First-principles data

compound, space group, case, functional, remark, result
SrCrF5, C2/c, "neutral F vacancy (site 1 of 3), 28-atom cell, from the pure elements", HSE, doubtful: it includes the strain energy of another functional's geometry, defect formation enthalpy ΔHf 5.36 eV
BaMo2F8, "Immm, No. 71", -, r²SCAN, not the ground state, net magnetization 0.55 μB/atom
Zr3MoAl2N2, "P3m1, No. 156", "(11-20) surface, 4.8 Å film", r²SCAN, -, electron work function 3.37 eV
ordered Sn0.25Ge0.75O2, "P2/m, No. 10", "v_O^{×} (site 3 of 4), 48-atom cell, from the pure elements", LDA, doubtful: it includes the strain energy of another functional's geometry, defect formation enthalpy ΔHf 5.15 eV
TaIr2Cu, P4/mmm, "Hf substituting for Ta, 1 in 8", r²SCAN, doubtful, substitutional energy -1.12 eV
zinc blende BAs, -, "(1 1 0) surface, 22.0 Å film", LDA, -, ionization energy 5.31 eV
PdGa5, "I4/mcm, No. 140", "Au_Pd, 1 in 4", r²SCAN+rVV10, doubtful, N(E) within ~0.4 eV of EF 0.210 states/eV per atom
Sc4Pt2AgZn, R-3m, -, optB88-vdW, -, N(E) within ~0.4 eV of EF 0.706 states/eV per atom
Y2PdPtAs2, "Pmc2_1, No. 26", -, r²SCAN-L, doubtful: it includes the strain energy of another functional's geometry, formation enthalpy -1.21 eV/atom
SrB2SnS6, "P-1, No. 2", -, GGA-PBEsol, -, me* 0.91 m₀
2H-CuGaO2, "P6_3/mmc, No. 194", "Sn_Ga, 1 in 8", r²SCAN, doubtful: it includes the strain energy of another functional's geometry, substitutional energy 2.72 eV
Ni3Si4, "C2/m, No. 12", "(0 0 1) surface, 4.5 Å film", HISS, -, calculated electronic band gap 0.00 eV
CaBiSbO4, "Cm, No. 8", -, SevenNet-l3i5 (machine-learned potential), -, Hill shear modulus 17.01 GPa; aggregate Young's modulus Y (VRH) 44.12 GPa; highest zone-center phonon frequency of the computed cell 521.1 cm^-1; energy relative to the composition-weighted average of CaBi2O4 and CaSb2O4 in their C2/m forms 11.62 meV atom⁻¹; isotropic Poisson ratio (VRH) 0.297; longitudinal sound velocity vl (polycrystalline) 3.156 km/s
Ba2Zn4InGe3, "P-4m2, No. 115", -, GGA-PBEsol, -, N(E) within ~0.4 eV of EF 0.279 states/eV per atom
KRbCdSiS4, "I222, No. 23", -, HSE, -, calculated electronic band gap 4.02 eV
post-titanite CaGe2O5, -, "H_O (site 1 of 4), 1 in 20", r²SCAN, -, "unit-cell parameter a 7.240 Å; b 8.435 Å; cell parameter along the c axis 5.751 Å; doped-site bond distance d_avg, averaged over the 2 nearest neighbours 1.901 Å; relative change in volume per atom 0.572 %"
Rh3Pt, "P6_3/mmc, No. 194", -, HISS, -, N(E) within ~0.2 eV of EF 1.373 states/eV per atom
Ni7Cu3, C2/m, "(110) surface, 10.1 Å film", LDA, -, N(E) within ~0.2 eV of EF 1.476 states/eV per atom; near-EF spin polarization -65.78 %; maximum site-projected spin moment 0.642 μ_B
L21 MnCo2Sn, -, "Ge_Co, 1 in 16", GGA-PBEsol, -, N(E) within ~0.4 eV of EF 0.449 states/eV per atom; near-EF spin polarization 27.41 %; total spin moment ms of the cell 40.95 μ_B; maximum site-projected spin moment 3.240 μ_B
SrO2, "C2/c, No. 15", -, HSE, -, calculated electronic band gap 5.12 eV
TiPd2In, "P6_3/mmc, No. 194", -, HSE, doubtful: it includes the strain energy of another functional's geometry, formation enthalpy -0.67 eV/atom
NbOBr3, "P-42_1m, No. 113", "Se_Br (1-fold site), 1 in 24", rVV10, doubtful, calculated largest Eg near the Fermi energy 1.025 eV
CaRh2B2, "Fddd, No. 70", "(0 1 0) surface, 6.9 Å film", GGA-PBEsol, -, electron work function 4.25 eV
Mg3Y4Bi, "R-3m, No. 166", "(11-20) surface, 8.0 Å film", HSE, -, N(E) within ~0.2 eV of EF 0.728 states/eV per atom
Hf5ZrC4N2, "P3m1, No. 156", -, r²SCAN, -, unit-cell parameter a 3.266 Å; cell parameter along the c axis 16.00 Å
orthorhombic BaSiO3, -, "Ga_Si, 1 in 8", MS0, -, total spin moment ms of the cell 1 μ_B; maximum site-projected spin moment 0.653 μ_B
Ag2GaS3, "Cc, No. 9", "(0 1 0) surface, 17.9 Å film", GGA-PBEsol, -, surface energy per unit area 0.47 J/m²
Ge4Sn2SeTe5, Cm, -, HISS, "doubtful: the cells may differ in a second way, such as a distortion that only some of them made, so their differences needn't come from the stated change", calculated electronic band gap 0.57 eV
ZnAl, "P4/nmm, No. 129", "(1 0 0) surface, 9.8 Å film", LDA, doubtful: it includes the strain energy of another functional's geometry, surface energy per unit area 1.05 J/m²
Ru2PtCuAl2, "Cmmm, No. 65", "Al_Cu^{×}, 24-atom cell, from the pure elements", r²SCAN, -, defect formation enthalpy ΔHf -2.61 eV
Y2Sc3AlN6, "C2, No. 5", "Zr_Sc (site 2 of 3), 1 in 12", MS0, doubtful: it includes the strain energy of another functional's geometry, substitutional energy 0.14 eV
Au2Bi3, "P6_3/mmc, No. 194", "(0001) surface, 6.7 Å film", MACE-MPA-0 (machine-learned potential), -, surface energy per unit area 0.32 J/m²